a single Sb adatom on Ag(100) / r2SCAN+rVV10 / shortest distance to an Ag atom at the transition state of the lowest-barrier hop: 2.60 Å / h<sub>TS</sub> of the easiest hop (zero at the clean surface's outermost atom): 1.95 Å / atoms-in-molecules (AIM) charge at the saddle point of the minimum-barrier hop: 0.01 e / unsigned Hirshfeld spin moment of the adatom in the transition state for the easiest hop: 0.00 μ_B
wurtzite aluminum nitride (P6<sub>3</sub>mc), substitutional Tc impurity at the Al site, spin state with total moment 2 μB for defect charge +2 and 1 μB for defect charge +1 / DD-r2SCAN (remark: such values missed their lab check) / emission FWHM at 0 K for electron capture in charge state +2: 0.49 eV / PL FWHM (0 K, hole capture, initial charge +1): 0.50 eV
amorphous indium zinc oxide with an atomic In:Zn ratio of 1:5, 9 O atoms (those within 4 Å of the defect) at interstitial H (charge -1; as H on metal; nearest metals Zn at 1.6 Å, Zn at 1.7 Å, Zn at 2.4 Å, Zn at 2.5 Å and In at 3.1 Å) / r2SCAN (remark: not checked against measurements; a learned potential made the glass; usually not the lowest form at this charge; without the cell's charged background, about 0.2 eV higher per unit of positive charge) / mean initial-state chemical shift in O 1s binding energy with respect to the same sites in the defect-free host: -0.19 eV
amorphous In-Zn oxide (In:Zn = 2:1), O atom (bonded to 4 In; 2.63 Å from the defect) at an O vacancy (charge 0; the missing O was bonded to 3 In and 1 Zn; nearest metals In at 1.2 Å, In at 2.2 Å, In at 2.4 Å, Zn at 2.6 Å and In at 3.6 Å) / r2SCAN (remark: not checked against measurements; a learned potential made the glass; it may ionize in a larger cell; with the core hole its sign may differ) / initial-state O 1s core-level binding energy shift relative to the O average in the defect-free film: 0.44 eV / initial-state O 1s core-level shift (CLS) from the same atom's binding energy in the pristine structure: 0.53 eV
F on O's site in amorphous InGaZnO4 of low density (5.24 g/cm³), mean over sites / HISS (remark: a learned potential made the glass; not checked against measurements; a lower hop is often missed; one hop doesn't show how mobile it is) / minimum migration barrier for a single F hop in the +1 charge state: 1.41 eV
SiHCl<sub>3</sub>(ads) → SiHCl<sub>2</sub>(ads) + Cl(ads) on iPr-amd-precovered (1.3 nm⁻²) Ni/Si-terminated NiSi(111), 1.54 nm² cell, iPr-amd: N,N'-diisopropylacetamidinate / rev-vdW-DF2 (remark: not checked against measurements) / reaction energy for separately adsorbed reactants and products: -1.29 eV
β-Ga2O3 (C2/m), Li on Ga's site next to Sn on Ga's site, charge -1, on the Ga site with 6 O at 1.94 to 2.07 Å, atom: Sn with 6 O at 1.97 to 2.15 Å, part of the defect / PBEsol ΔSCF on r2SCAN geometries (remark: such values missed their lab check, which had only other elements) / Sn 3d core-level shift with respect to Sn_Ga in the +1 charge state: -0.90 eV
Ti (P63/mmc), open step along [1-100] on the (0001) surface, unreconstructed, one layer high, from the vicinal (11-29) surface with terraces 6.5 Å wide, mean of two alternating steps, mean over the Ti atoms with 10 neighbours within 3.41 Å / PBEsol / outward displacement from the bulk position normal to the vicinal surface: -0.11 Å / average bond length change relative to bulk: -1.0 % / centre of the occupied d band (ε<sub>d</sub> − E<sub>F</sub>): -1.14 eV
amorphous In-Ga-Zn-O (In:Ga:Zn = 2:1:3), O atom (bonded to 1 In and 3 Zn; 3.30 Å from the defect) at an O vacancy (charge 0; the missing O was bonded to 3 In and 1 Zn; nearest metals Zn at 1.9 Å, In at 1.9 Å, In at 2.1 Å, In at 2.3 Å and Ga at 3.3 Å) / r2SCAN (remark: not checked against measurements; a learned potential made the glass; with the core hole its sign may differ) / initial-state O 1s core-level binding energy shift relative to the O average in the defect-free film: -0.06 eV / initial-state O 1s core-level shift (CLS) from the same atom's binding energy in the pristine structure: 0.01 eV
clean anatase TiO<sub>2</sub>(101), Si atom (bonded to 4 F, and to O of the surface) of intact adsorbed SiF4, coverage 0.86 × 10¹⁴ cm⁻² / r2SCAN on r2SCAN+rVV10 geometries (remark: at best metastable, as a reacted form is lower) / Bader atomic charge q(Si) in the electronic ground state: 3.27 e / Si Bader charge (core-hole state, incl. hole charge): 3.54 e / Bader electron gain ΔN of the adsorbate in response to core ionization (overestimates the transferred charge): 0.31
rutile stannic oxide (P4<sub>2</sub>/mnm), substitutional Hg impurity at the Sn site, charge 0, spin 1, about D2h symmetry, nucleus: Sn with 6 O at 2.04 to 2.07 Å, 3.75 Å from the atom with the most spin, mean of 4 alike / HSE06 (remark: the isotropic part lacks core polarization) / smallest-magnitude ¹¹⁹Sn A-tensor principal component: 36.1 MHz / principal ¹¹⁹Sn hyperfine coupling constant of intermediate magnitude: 42.6 MHz / largest-magnitude principal value of the ¹¹⁹Sn hyperfine tensor: 43.1 MHz
NiCp2 adsorbed on Ru(0001), with a quarter layer of O in hcp hollows (2×2), molecular adsorption, coverage 0.99 nm⁻² / vdW-DF2 (remark: not checked against measurements; partly dissociated, with a bond stretched by over 18%) / adsorption energy, defined as E(adsorbate/surface) − E(surface) − E(free adsorbate): -1.25 eV
gaseous Cr(CO)5(N2), name: pentacarbonyl(dinitrogen)chromium / G0W0@ωB97X-D3(BJ)//ωB97X-D3(BJ) (remark: not checked against measurements) / electron binding energy of occupied level 1, numbered downward from the highest with degenerate levels taken together: 7.9 eV / electron binding energy of occupied level 2, numbered downward from the highest with degenerate levels taken together: 8.1 eV / electron binding energy of occupied level 3, numbered downward from the highest with degenerate levels taken together: 14.0 eV / electron binding energy of occupied level 4, numbered downward from the highest with degenerate levels taken together: 14.2 eV / electron binding energy of occupied level 5, numbered downward from the highest with degenerate levels taken together: 14.6 eV / electron binding energy of occupied level 6, numbered downward from the highest with degenerate levels taken together: 15.5 eV
the aqueous equilibrium [Ir(H2O)6]³⁺ + C3H4N2 ⇌ [Ir(C3H4N2)(H2O)5]³⁺ + H2O, ligand, in any protonation state: pyrazole / ωB97M-V/SMD//B3LYP-D4 with 12 explicit outer waters (remark: this method missed its lab check; the method's mean absolute error on like measurements is 2.5 log units) / decadic logarithm of the complexation constant at 25 °C: 10.1 / standard molar Gibbs energy of reaction at 25 °C: -57.4 kJ mol⁻¹
Cl loss from SiHCl<sub>3</sub>* to give SiHCl<sub>2</sub>* and Cl* on the Si-terminated (112) facet of tetragonal-phase WSi<sub>2</sub> already carrying 12.9 O adatoms per nm², simulation cell of 1.24 nm² in the surface plane / harmonic transition-state theory on rev-vdW-DF2 (remark: this method missed its lab check on clean surfaces' barriers; the surface itself rearranges; may include a further rebuilding of the surface; the barrier may be too low, as DFT didn't follow the whole path) / base-10 logarithm of the forward reaction rate constant in s⁻¹ at 200 °C: -2.0 / base-10 logarithm of the forward reaction rate constant in s⁻¹ at 300 °C: 0.5 / base-10 logarithm of the forward reaction rate constant in s⁻¹ at 400 °C: 2.2 / log10 k<sub>b</sub> (s⁻¹ per site, unit coverages) at 300 °C: -2.8 / log10 of the unblocked reaction probability per gas-surface encounter at 300 °C (no blocking by the layer): -11.7
amorphous gallium zinc oxide with an atomic Ga:Zn ratio of 1:1, Ga atom (bonded to 4 O at 1.84 to 1.89 Å) (the lower in coupling of 2 such), pristine, quenched model 4 / HSE06 on r2SCAN geometries (remark: such values missed their lab check; a learned potential made the glass) / NQCC C_Q for Ga-71: -10.6 MHz
CH<sub>4</sub> on clean monoclinic ZrO<sub>2</sub>(001), molecular adsorption, coverage 0.93 nm⁻² / HSE06-D3//r2SCAN+rVV10 (remark: the surface is metastable, as it has a lower form) / adsorption energy, defined as E(adsorbate/surface) − E(surface) − E(free adsorbate): -0.28 eV
clean m-HfO<sub>2</sub>(001), Cl atom (bonded to B, and to 2 Hf of the surface; one of 2 alike) of intact adsorbed BCl3, coverage 0.95 × 10¹⁴ cm⁻² / r2SCAN ΔSCF on r2SCAN+rVV10 geometries (remark: its lab check passed, but had no case like this; the surface is metastable, as it has a lower form; at best metastable, as a reacted form is lower; a bond of the surface opens) / BE(Cl 2p3/2) relative to E<sub>vac</sub> of the surface prior to adsorption (single-line experimental calibration): 205.21 eV
cubic W (tungsten) (Im-3m), randomly placed Ir atoms on W sites, 3.0 defects per 100 lattice sites, static lattice, directionally averaged / r2SCAN + Kubo-Greenwood on PBEsol geometries / ρ<sub>0</sub>: 17.4 μΩ-cm / ρ<sub>res</sub>/c (c = defect concentration): 5.8 μΩ cm per % of sites
amorphous gallium zinc oxide with an atomic Ga:Zn ratio of 5:1, H atom (neighbours Ga at 1.52 Å (which has 3 O); nearest O at 2.62 and 2.70 Å) at an O vacancy holding one H (charge 0; as H on metal; the missing O was bonded to 3 Ga; nearest metals Ga at 1.5 Å, Ga at 2.9 Å, Ga at 3.1 Å, Ga at 3.2 Å and Ga at 3.3 Å) / HSE06 on r2SCAN geometries (remark: not checked against measurements; a learned potential made the glass; this form is never the stable one in HSE06) / isotropic part of the ¹H hyperfine tensor: 1.0 MHz / A<sub>min</sub>(¹H) (hyperfine principal value of smallest magnitude): -0.2 MHz / ¹H hyperfine coupling tensor principal component (intermediate in magnitude): 0.5 MHz / ¹H A-tensor principal value (largest by absolute value): 2.9 MHz
Al substituting for Si at the coincidence interface of tetragonal MoSi2(110) with β-Si3N4(0001), one solute atom per 0.53 nm², matched at 3:1 surface cells, rotated by 29.9°, Si3N4 strained by 3.1% and 2.8% / PBEsol (remark: not checked against measurements; an idealized interface, with no sites tried inside the Si3N4) / segregation energy at the most stable site, relative to a substitutional site in bulk MoSi<sub>2</sub> (negative = favorable segregation): -0.07 eV
diamond cubic Si (Fd-3m), Pt on Si's site next to Sb on Si's site, in its lowest form at each charge / HSE06 (remark: the spin is unsure) / ε(+1/0) − E<sub>VBM</sub> at ΔV/V = -1.5% (hydrostatic): 0.582 eV / ε(+1/0) − E<sub>VBM</sub> at ΔV/V = +1.5% (hydrostatic): 0.573 eV / charge transition level ε(+1/0) relative to the VBM at -2% biaxial strain in the (001) plane, most favorable defect orientation: 0.476 eV / charge transition level ε(+1/0) relative to the VBM at +2% biaxial strain in the (001) plane, most favorable defect orientation: 0.315 eV / CTL (+1/0) from the valence band edge at -1% strain, [110] uniaxial loading, most favourable orientation: 0.475 eV / CTL (+1/0) from the valence band edge at +1% strain, [110] uniaxial loading, most favourable orientation: 0.553 eV
SiCl<sub>4</sub> adsorbed on silicon-terminated RhSi(011) with the MnP structure (lattice axes b < a < c) and a precoverage of 20.2 Rh per nm², simulation cell of 1.58 nm² in the surface plane / rev-vdW-DF2 (remark: this method missed its lab check on clean surfaces; it binds differently on the clean surface) / ΔΔE_ads vs. clean surface (positive = weaker binding): -0.39 eV
Si(001)–SiO<sub>2</sub> interface, O atom (bonded to 2 Si at 1.60 to 1.73 Å with an angle of 137°; 3.7 Å from the defect's centre; 0.2 Å into the amorphous SiO2 from the interface) at a regular Si-Si bond with added H (charge -1; 0.3 Å into the amorphous SiO2 from the interface) in a stack / PBEsol ΔSCF on HSE06 geometries (remark: atoms' shifts narrowly missed their lab check; one small model of the interface; the passivant doesn't stay bonded at the defect) / oxygen 1s binding energy minus its average over the interior of the amorphous SiO<sub>2</sub> lacking the defect: -2.14 eV / initial-state part of ΔE<sub>B</sub>(O 1s) w.r.t. the mean E<sub>B</sub> of interior sites in amorphous SiO<sub>2</sub> with the defect absent: -0.88 eV / final-state shift ΔE<sub>FS</sub>(O 1s) vs. the mean line inside a-SiO<sub>2</sub> without the defect: -1.26 eV
HfF4(100), top Hf atom (originally bonded to 6 F) carrying 2 dmae (the surface has 2 F fewer; dmae = 2-dimethylaminoethoxide), 1.52 nm² cell / r2SCAN+rVV10 (remark: a state may be metastable) / Bader charge q of the hafnium atom: 2.79 e / total Bader charge on the ligands: -1.03 e / outward shift of the Hf atom: 0.14 Å / length of the shortest bond between Hf and a surface atom: 2.08 Å / number of surface atoms still bonded to the Hf atom: 4
amorphous SiO<sub>2</sub> surface at a coverage of 4.1 OH per nm², Si atom (in a molecule with no bond to the surface; bonded to 4 I) of intact adsorbed SiI4, coverage 0.69 × 10¹⁴ cm⁻² / PBEsol ΔSCF on r2SCAN+rVV10 geometries (remark: its lab check passed, but had no case like this; one small patch, and a learned potential made the glass; the surface is metastable, as it has a lower form) / BE(Si 2p3/2) relative to E<sub>vac</sub> of the surface prior to adsorption (single-line experimental calibration): 107.96 eV / binding energy offset of the silicon 2p3/2 photoemission peak from the substrate's own peak: -0.62 eV
4H-silicon carbide (P6<sub>3</sub>mc), substitutional Mg impurity at the Si site adjacent to a substitutional Ge impurity at the Si site, hk configuration on Si sites, total magnetic moment 2 μ_B for q = 0 and 1 μ_B for q = -1 / HSE06 (remark: the pair isn't bound at some charges; such energies were too low in their lab check) / vertical PL energy, conduction band electron captured by the defect at q = 0: 2.14 eV / vertical photoionization energy for electron emission from charge state -1: 2.75 eV / vertical emission energy for radiative capture of a hole by the defect in charge state -1: 0.39 eV / vertical valence-band-to-defect transition energy, initial charge 0: 1.00 eV
O out-diffusion at the Al/Rh-terminated RhAl(110) surface, oxygen at 1.3 atoms per nm², moving from its lowest energy minimum at depths of 2.15 to 4.3 Å to its lowest at depths up to 2.15 Å / r2SCAN+rVV10 on rescaled rev-vdW-DF2 geometries (remark: not checked against measurements) / overall activation barrier E<sub>a</sub> (not ZPE-corrected): 0.23 eV
CdI2-type hafnium disulphide, substitutional Ir impurity at the Hf site / r2SCAN+rVV10 with HSE06 band edges + a polaron self-interaction correction (remark: spin-orbit coupling matters here, and is left out; less sure for a partly filled d or f shell; may be too deep) / (-/0) acceptor level above the valence band: 0.37 eV / (-/0) acceptor level below the conduction band: 1.49 eV
the reaction Ta((CH3)3CN)* → Ta* + (CH3)3CN* on Al-terminated Al3Ta(110) precovered with 17.2 Al per nm², 1.4 nm² cell / RPBE//rev-vdW-DF2 (remark: the surface itself rearranges; an adsorbed state may be short-lived; the barrier may be far too high, as the path may not begin at the reactant's lowest pose; a lower path, on which other bonds change too, may exist; only an estimate, as no saddle converged) / E<sub>a</sub> of the reverse step, with the products adsorbed apart as the reference: 1.80 eV
Sb substituting for Ta in amorphous Ru<sub>37</sub>Ta<sub>37</sub>N<sub>26</sub>, averaged over sites / r2SCAN (remark: not checked against measurements; a learned potential made the glass; some hops end in hardly any well; only 2 sites gave a value; sites were chosen for an easy hop of the host's atom) / jump barrier into an adjacent tantalum vacancy: 0.81 eV
OH-terminated amorphous Al<sub>2</sub>O<sub>3</sub> (7.2 OH/nm²), reaction O-H* + TiCl4 → O-TiCl3* + HCl (first ligand exchange), 1.11 nm² slab cell / transition-state theory on rev-vdW-DF2//r2SCAN+rVV10 (remark: r2SCAN+rVV10 missed its lab check on barriers; a lower path may exist; one patch of a glass that a learned potential made; other bonds change too) / log k (base 10, s⁻¹) referenced to the adsorbed state, T = 100 °C: 7.4 / log k (base 10, s⁻¹) referenced to the adsorbed state, T = 200 °C: 8.6 / log k (base 10, s⁻¹) referenced to the adsorbed state, T = 300 °C: 9.4 / log k (base 10, s⁻¹) referenced to the adsorbed state, T = 400 °C: 10.0